With r²SCAN with HSE06 band edges, we obtain for PdGe on Ge(001) an n-SBH of 0.70 eV and a p-SBH of -0.05 eV.

With r²SCAN with HSE06 band edges, we obtain for Yb3Si5 deposited on In2AsP(001) (remark: this method failed a lab check: a barrier's change between two contacts on one III–V crystal; this method failed a lab check: a barrier's change between two nitrides or other such compounds on Si or Ge) an n-SBH of -0.43 eV and a p-SBH of 1.18 eV.

Calculations on ZrMo2 deposited on H-terminated diamond(111) with r²SCAN with HSE06 band edges (remark: this method failed its lab check) yield an n-SBH of 3.82 eV and a p-SBH of 1.48 eV.

With r²SCAN with HSE06 band edges, we obtain for LaH2 deposited on diamond(001) (remark: this method failed its lab check) an n-SBH of 4.16 eV and a p-SBH of 1.14 eV.

Calculations on WRh3 deposited on ZnO(10-10) with r²SCAN with HSE06 band edges (remark: this method failed its lab check) yield an n-SBH of -0.09 eV and a p-SBH of 2.59 eV.

With r²SCAN with HSE06 band edges, we obtain for ZrNi3 on BP(001) (remark: this method failed its lab check) an n-SBH of 1.19 eV and a p-SBH of 0.76 eV.

With r²SCAN+rVV10 with HSE06 band edges, we obtain for a B1 HoS(100) contact to monoclinic LaTaO4(100) (remark: this method failed a lab check: a barrier's change between two metals on one substrate; 4f levels left out) an n-SBH of 0.18 eV and a p-SBH of 4.82 eV.

Calculations on ErH2 deposited on CdSe(10-10) with r²SCAN with HSE06 band edges (remark: this method failed its lab check; 4f levels left out) yield an n-SBH of -0.48 eV and a p-SBH of 1.90 eV.

Calculations on Ga in place of Ge or Si at the interface of Ti5Si3(0001) on Si0.5Ge0.5(111) (1.88×10¹⁴ per cm²) with DFT-r2SCAN (remark: another sort of site lies lower; an idealized interface; this method failed its lab check) yield a Schottky barrier height for electrons, φBn of 0.54 eV and a valence-band Schottky barrier of 0.06 eV.

Calculations on a CuZn(110) coating on La2O3(0001) with r²SCAN+rVV10 with HSE06 band edges yield an n-SBH of 2.51 eV.

With r²SCAN+rVV10 with HSE06 band edges, we obtain for a cubic LaTe(100) contact to hexagonal AlN(10-10) (remark: this method failed a lab check: a barrier's change between two metals on one substrate) an n-SBH of 2.19 eV and a p-SBH of 3.46 eV.

Calculations on Mo3Ga deposited on CdZnTe2(001) with r²SCAN with HSE06 band edges (remark: this method failed its lab check) yield an n-SBH of 1.00 eV and a p-SBH of 0.47 eV.

Calculations on a NiAl(110) coating on 4H-type SiC(11−20) with r²SCAN+rVV10 with HSE06 band edges yield an n-SBH of 1.46 eV.

Calculations on amorphous Al0.8P0.2O1.7 on Ge7Sn with r²SCAN with hybrid band edges (remark: a learned potential made the glass; this method failed its lab check) yield a conduction-band offset (Al0.8P0.2O1.7 minus Ge7Sn) of 3.689 eV and a valence-band offset (Ge7Sn minus Al0.8P0.2O1.7) of 4.407 eV.

Calculations on PtGa2 deposited on ZnTe(110) with r²SCAN with HSE06 band edges (remark: this method failed a lab check: a barrier's change between two contacts on one III–V crystal; this method failed a lab check: a barrier's change between two nitrides or other such compounds on Si or Ge) yield an n-SBH of 1.17 eV and a p-SBH of 0.79 eV.

Calculations on the a-Hf0.8Nb0.2O1.8N0.2/4H-SiC interface with r²SCAN with hybrid band edges (remark: a learned potential made the glass; this method failed a lab check: barrier for electrons) yield a conduction-band offset (Hf0.8Nb0.2O1.8N0.2 minus 4H-SiC) of 0.105 eV.

Calculations on a cubic V3Sb(110) contact to tetragonal CuGaTe2(110) with r²SCAN+rVV10 with HSE06 band edges (remark: this method failed a lab check: a barrier's change between two metals on one substrate) yield an n-SBH of 0.73 eV and a p-SBH of 0.47 eV.

With r²SCAN+rVV10 with HSE06 band edges, we obtain for Fm-3m Rh(100) on Fm-3m CaO(100) (remark: this method failed a lab check: a barrier's change between two metals on one substrate) an n-SBH of 2.52 eV and a p-SBH of 2.79 eV.

Calculations on an Ir(111) coating on MgF2(101) with r²SCAN+rVV10 with HSE06 band edges yield an n-SBH of 4.05 eV.

With r²SCAN+rVV10 with HSE06 band edges, we obtain for an orthorhombic TiGe2(111) contact to orthorhombic LaScO3(111) (remark: this method failed a lab check: a barrier's change between two metals on one substrate) an n-SBH of 2.69 eV and a p-SBH of 3.15 eV.

Calculations on PtIn2 deposited on 6H-SiC(0001) with r²SCAN with HSE06 band edges (remark: this method failed its lab check) yield an n-SBH of 1.25 eV and a p-SBH of 1.66 eV.

Calculations on the a-Zr0.8Al0.2O1.9/Ge interface with r²SCAN with hybrid band edges (remark: a learned potential made the glass; this method failed its lab check) yield a conduction-band offset (Zr0.8Al0.2O1.9 minus Ge) of 2.214 eV and a valence-band offset (Ge minus Zr0.8Al0.2O1.9) of 2.964 eV.

Calculations on Si→Se substitution at the TiSi(001)/Si(111) junction interface (1.95×10¹⁴ cm⁻²) with DFT-r2SCAN (remark: a lone dopant may differ; an idealized interface; this method failed its lab check) yield a Schottky barrier height for electrons, φBn of 0.11 eV and a valence-band Schottky barrier of 0.66 eV.

Calculations on a Mg(0001) coating on YF3(001) with r²SCAN+rVV10 with HSE06 band edges yield an n-SBH of 2.68 eV.